free-standing (100) slab of antipolar orthorhombic (Pbca) HfO2 with 6 cation layers, Miller indices referred to a 10.0 × 5.2 × 5.0 Å cell, 1 HCl adsorbed per 26 Å² surface cell on each side
functional: LDA on r²SCAN+rVV10 geometries
remark: not checked against measurements; sensitive to the arrangement of H
absolute value of the vacuum-level discontinuity across the film: 0.00 eV

[Al(CH4N2O)(H2O)5]3+ (solvent: water), octahedral, singlet, ligand bound by 1 carbonyl O; ligand, in any protonation state: urea
functional: ωB97M-V/SMD//B3LYP-D4 with no outer waters
q_IAO(Al): 1.55 e
intrinsic atomic orbital charge on the urea ligand: 0.29 e
average IAO charge per water ligand: 0.23 e
IAO charge on the most positive H: 0.460 e

gaseous AsMe2⁺, singlet, cation of: dimethylarsenic
functional: ωB97X-D3(BJ)
As–C interatomic distance (central atom to ligand): 1.901 Å
bond angle ∠(C–As–C): 100 deg

4H-SiC(0001) with each outermost Si capped by one OH, Hf atom (in C6H18HfN3; bonded to 3 N, and to 3 O of the surface) of the adsorbed product of the step O-H* + Hf(NMe2)4 → O-Hf(NMe2)3* + HNMe2, adsorbate coverage of 1.02 per nm²
functional: r²SCAN ΔSCF on r²SCAN+rVV10 geometries
remark: its lab check passed, but had no case like this; an idealized termination; its calibration, in a metal, may not carry over; the product may have lower forms; less sure for a transition metal in a compound
Hf 4f7/2 core-level binding energy (CLBE, from the surface's pre-adsorption vacuum level, aligned to one measured peak): 20.37 eV

Rh3LuB2 [P6/mmm], single-crystalline, (10-10) top surface, in-plane current with I ⟂ [0001], specularity parameter p = 0 at all surfaces
functional: r²SCAN + a Boltzmann size-effect model
remark: not checked against measurements; its bulk resistivity comes from a calculation that missed its lab check
line resistivity at 295 K (5 nm CD, aspect ratio 1): 174 μΩ-cm
line resistivity at 295 K (10 nm CD, aspect ratio 1): 130 μΩ-cm
line resistivity at 295 K (20 nm CD, aspect ratio 1): 108 μΩ-cm

gas-phase dissociative electron attachment e⁻ + WCp → W⁻ + Cp
functional: CCSD(T)//ωB97X-D3(BJ)
remark: not checked against measurements; some of this molecule's thresholds have a large triples correction; a ground state's spin is unsure; a structure keeps a stray imaginary mode
thermochemical threshold Eth(0 K): 2.33 eV

splitting of chemisorbed AlHCl into adsorbed AlH and a chlorine adatom on Al-terminated Al3Ti(110)
functional: r²SCAN+rVV10//rev-vdW-DF2
remark: this method puts whole depositions too far uphill
reaction energy at infinite separation of the adsorbed species: 0.36 eV

an O vacancy in amorphous In-Zn oxide (In:Zn = 2:1), 168-atom sample no. 3, Fermi level at the conduction band minimum, against ½O2
functional: DD-PBE0
remark: a learned potential made the glass; not checked against measurements; corrected for the glass's own relaxation
E_f at the most stable site (q = +2): 1.86 eV

adsorbate-free Ru (0001) facet, C atom (bonded to 2 H, N and C; C-N 1.47 Å, C-C 1.52 Å; one of 3 alike) of intact adsorbed Hf(NEtMe)4, adsorbate coverage of 0.63 per nm²
functional: RPBE ΔSCF on r²SCAN+rVV10 geometries
remark: its lab check passed, but had no case like this
C 1s binding energy (referenced to the Fermi level, calibrated to one measured line): 285.36 eV

ordered Hf0.5Zr0.5O2 [Cmmm], Ga-for-Hf substitution
functional: r²SCAN
remark: this charge state isn't settled
Ga site-projected magnetic moment inside the PAW augmentation sphere, defect charge +2: -0.01 Bohr magnetons
Ga site-projected magnetic moment inside the PAW augmentation sphere, defect charge -2: 0.16 Bohr magnetons

free-standing α-Ga2O3(01-12) thin film (corundum, R-3c, 7 cation layers), indexing cell: 5.0 × 5.0 × 13.4 Å, adsorbates: none
functional: one-shot HSE06 on r²SCAN+rVV10 orbitals and geometries
remark: not checked against measurements; the k-mesh can miss a band edge
E_vac − E_CBM(bulk) at the surface with the higher vacuum level: 4.83 eV
EA (bulk band edge, lower-vacuum-level surface): 3.51 eV

MgO, Va_O-mediated F_O diffusion, path: the lowest for long-range travel, charge +1
functional: HSE
remark: a rival form or path lies close; not checked against measurements
ΔP_min, lowest principal value of the transition-state elastic dipole tensor less the orientational average of the ground-state one (P > 0 for expansion): 6.9 eV
intermediate principal value of the saddle-point elastic dipole tensor relative to the orientation-averaged ground state (positive = expansive): 10.0 eV
largest principal value of the saddle-point elastic dipole tensor relative to the orientationally averaged ground-state dipole tensor (positive for lattice expansion): 15.6 eV

Ir(111) surface, no adsorbates or surface termination groups, reaction Cu(acac)2 → Cu(acac)* + acac* (dissociative adsorption), slab model with a 1.02 nm² lateral cell
functional: RPBE//r²SCAN+rVV10
remark: r2SCAN+rVV10 missed its lab check on barriers; a higher saddle may lie on the way; a lower path may exist; crowded by its periodic images; the saddle covers only a later part of the step
activation barrier from the start of the path: -0.13 eV
ΔETS with reactants at infinite separation as reference: 0.41 eV
reverse activation barrier Ea(rev): 0.52 eV
overall activation energy, largest rise from any state to a later one: 0.54 eV

amorphous Al2O3 with 7.2 OH per nm², B2H6 adsorbed, 1.11 nm² cell
functional: transition-state theory on optB88-vdW//r²SCAN+rVV10
remark: not checked against measurements; includes a surface proton's move; one patch of a glass that a learned potential made; the slab has a lower form
molecular desorption activation energy from the local Arrhenius slope at 250 °C: 0.45 eV
log10 k_des (k_des in s⁻¹) for desorption of the intact molecule at 150 °C: 9.7
log10 k_des (k_des in s⁻¹) for desorption of the intact molecule at 250 °C: 10.8
log10 k_des (k_des in s⁻¹) for desorption of the intact molecule at 350 °C: 11.5
log10 k_des (k_des in s⁻¹) for desorption of the intact molecule at 450 °C: 11.9

unsaturated Si bond (backing atoms Ge, Ge, Si) in the vicinity of the boundary between HfO2/SiO2 and Si0.75Ge0.25(001) constrained to the Si in-plane lattice parameter, 0.6 Å into the Si0.75Ge0.25 from interface 4, the lower (001) face of Si0.75Ge0.25 against SiO2, total charge 0, reaction: Si-H + HF → Si-F + H2
functional: r²SCAN + transition-state theory with a kT/h prefactor
remark: one path at one site in one model; not checked against measurements
order of magnitude, log10(k/s⁻¹), of the forward rate with zero-point vibrational energy correction at 125 °C: -6.4
order of magnitude, log10(k/s⁻¹), of the forward rate with zero-point vibrational energy correction at 400 °C: 1.7

dimerized Si(100) (2×1) with a single Br chemisorbed on every dimer atom, one impact of a neutral 15 eV Ar atom, incident along the normal, on a line that passes 0.93 Å from Br 2.1 Å above the top and 0.70 Å from Si at the top, slab at 0 K, depths below the host's highest atom, negative above it
functional: r²SCAN molecular dynamics
remark: one trajectory, not a mean
instantaneous depth of the bombarding particle 51 fs into the trajectory: -3.22 Å
instantaneous depth of the bombarding particle 63.3 fs into the trajectory: -3.22 Å
instantaneous depth of the bombarding particle 76 fs into the trajectory: -3.27 Å
instantaneous depth of the bombarding particle 90.4 fs into the trajectory: -3.44 Å
instantaneous depth of the bombarding particle 123.4 fs into the trajectory: -4.55 Å
instantaneous depth of the bombarding particle 138.4 fs into the trajectory: -5.15 Å

formation of Mo* and I* from MoI* on the Mo(110) surface with Si preadsorbed at an areal density of 14.3 nm⁻², slab area 1.12 × 10⁻¹⁴ cm² per cell
functional: optB88-vdW//rev-vdW-DF2
remark: the same calculation in rev-vdW-DF2 missed its lab check on clean surfaces' barriers; the surface itself rearranges; the layer rearranges into a higher form than its reference, and a lower one may exist; the top lies below the separated reactants or products
reverse activation barrier from the separately adsorbed products: -0.09 eV
difference in gas-referenced transition-state energy between the covered and clean surfaces (covered − clean): 0.15 eV

CH2C(CH)NCH adsorbed on the Si-terminated CoSi2(111) surface
functional: rev-vdW-DF2
net atoms-in-molecules (AIM) charge of the adsorbate: -1.90 e
ΔΦ (after minus before adsorption) at one adsorbate per 1.12 nm²: -0.29 eV
top harmonic vibrational frequency of the adsorbed species: 3045 cm⁻¹

hydroxylated m-ZrO2(-111), bridging OH coverage 4.5 nm⁻², reaction O-H* + Hf(MeCp)2Me(OMe) → O-Hf(MeCp)2Me* + MeOH (Hf(MeCp)2Me(OMe) = methoxo(methyl)bis(methylcyclopentadienyl)hafnium), 1.33 nm² slab cell, gas phase at 10 Pa
functional: transition-state theory on rev-vdW-DF2//r²SCAN+rVV10
remark: not checked against measurements
Arrhenius activation energy for product desorption into the gas phase at 250 °C: 0.57 eV
log10 of the rate coefficient for desorption of the gaseous product in s⁻¹ at 250 °C: 11.7

CNH2* dissociation to CNH* and H* on the Mo/N termination of β-Mo2N(001)
functional: RPBE//rev-vdW-DF2
remark: not checked against measurements; the program warned about an electronic state
reaction energy at infinite separation of the adsorbed species: 0.13 eV

O vacancy holding one H in amorphous Ga-Zn oxide (Ga:Zn = 2:1), 0 charge state, H–Zn and H–Ga bond lengths 1.66 and 1.83 Å, shortest H···O distance 2.40 Å
functional: r²SCAN
remark: a learned potential made the glass
Bader charge on H: -0.47 e

non-crystalline In–Ga–Zn oxide with [In]:[Ga]:[Zn] = 2:1:1, O atom (bonded to 3 In and 1 Zn; 3.36 Å from the defect) at an O vacancy (charge +2; the missing O was bonded to 3 In and 1 Zn; nearest metals In at 2.4 Å, Zn at 2.5 Å, In at 2.6 Å, In at 2.6 Å and In at 3.4 Å)
functional: r²SCAN
remark: not checked against measurements; a learned potential made the glass; without the cell's charged background, about 0.2 eV higher per unit of positive charge; with the core hole its sign may differ
O 1s XPS binding energy shift (initial-state approximation) referenced to the mean of all O sites in the defect-free film: -0.18 eV
initial-state oxygen 1s core-electron binding energy minus that of the same atom without the defect: -0.15 eV

OH-terminated SiO2(101) (α-cristobalite, single silanols, 4.9 OH nm⁻²), etch step (*O)3SiBr + HF(g) → (*O)2SiBrF + *OH (HF breaking the Si-O back bond), simulation box with 1.63 nm² in-plane area
functional: rev-vdW-DF2//r²SCAN+rVV10
remark: not checked against measurements
energy of adsorption before reaction (negative = favourable): -0.57 eV
energy change on forming the product from the separated reactants: 0.74 eV
product energy relative to the separated reactants at the best site found: -0.34 eV

Pt_Ni defect 0.2 Å beneath the Al/Ni-terminated (110) surface of NiAl
functional: r²SCAN+rVV10 on rescaled rev-vdW-DF2 geometries
remark: the same calculation in rev-vdW-DF2 missed its lab check on pure metals
substitution energy of Pt for Ni relative to solid Pt and ferromagnetic bulk Ni: -1.27 eV
ΔE_seg (this site minus the equivalent site at 4.2 Å depth): -0.73 eV

ZrB2 [P6/mmm], H trapped at a vacancy of Zr, H next to 1 B
functional: RPBE on rescaled r²SCAN geometries
remark: not checked against measurements
interstitial H–vacancy binding energy without zero-point correction (positive = attractive): 1.17 eV
zero-point-corrected vacancy binding energy E_bind of interstitial H (ZPE from r2SCAN, positive when binding is favorable): 1.21 eV

gas-phase dissociation SbH(NHMe)2 → SbH(NHMe) + NHMe
functional: B2GP-PLYP-D3(BJ)//ωB97X-D3(BJ)
remark: not checked against measurements
BDE at 0 K: 2.44 eV

Ta3PbS6 [P63/mcm], r2SCAN-relaxed structure
functional: r²SCAN with spin–orbit coupling + Boltzmann transport with a constant relaxation time
remark: the same calculation in r2SCAN missed its lab check on Hall coefficients for a constant mean free path; so anisotropic that a polycrystal's value can lie far from the mean
initial slope dρ_H/dB of the ordinary Hall resistivity for B ∥ a at 295 K (negative if electron-like): 11.1 ×10⁻¹⁰ m³/C
RH (ordinary, B → 0, B ∥ c, T = 295 K, negative if electron-like): 14.9 ×10⁻¹⁰ m³/C
ordinary Hall coefficient R0 in the weak-field limit at 295 K, averaged over directions (negative for electron-like carriers): 12.4 ×10⁻¹⁰ m³/C

dissociative electron capture by gaseous RuI2(CO)2 to form the RuI2(CO)⁻ anion and neutral CO
functional: r²SCAN-D4//ωB97X-D3(BJ)
remark: not checked against measurements
thermochemical threshold Eth(0 K): -1.11 eV

wurtzite ZnO with La on 4.17% of the cation sites and compensating vacancies on 2.08% of the cation sites, stress-free, one quasi-random Zn45La2O48 cell
functional: r²SCAN+rVV10
mean Bader net atomic charge on zinc: 1.28 e
mean Bader net atomic charge on lanthanum: 2.09 e
mean Bader net atomic charge on oxygen: -1.29 e

amorphous Si3N4 surface with 4.3 NH2 nm⁻² and 4.3 NH nm⁻², tricarbonyl(cycloheptatriene)molybdenum adsorbed on a full inhibitor layer of acetic acid (bound by AcOH + NH2* → C2H3O2* + NH3; 4.3 per nm²), less one molecule per cell,, 1.16 nm² slab cell, gas phase at 10 Pa
functional: transition-state theory on optB88-vdW//r²SCAN+rVV10
remark: not checked against measurements; one patch of a glass that a learned potential made; the slab has a lower form; with estimated vibrations
log10 of the fractional coverage of physisorbed or chemisorbed intact molecules in equilibrium with the gas at 250 °C, not counting reactions: -4.7

a shorted capacitor of wurtzite Al0.67Sc0.33N (0001) between Al(111) electrodes, 8 cation planes thick, ordered alloy with zigzag chains of the rarer cation, fcc Al strained to fit the film, abrupt single-domain model, with 2/3 N added for each outermost cation at its top interface, polarized toward the top interface
functional: TASK on r²SCAN+rVV10 geometries
remark: not checked against measurements; an electrode reconstructed
internal electric field along the film normal (positive along the polarization): 0.3 MV/cm

gas-phase reaction SiPh(OMe)3 + HF → SiPhF(OMe)2 + MeOH
functional: CCSD(T)//PBE0-D3(BJ)
remark: not checked against measurements
ΔH_298K for the reaction: -36.0 kJ mol⁻¹